{"formula": "reaction TaH3Cp2* → TaH3(Cp)* + (Cp)* on Si-terminated TaSi2(10-12)", "xc": "RPBE//rev-vdW-DF2", "remark": "this method puts whole depositions too far uphill; the surface itself rearranges", "ΔE_rxn (species adsorbed separately) [eV]": -0.68}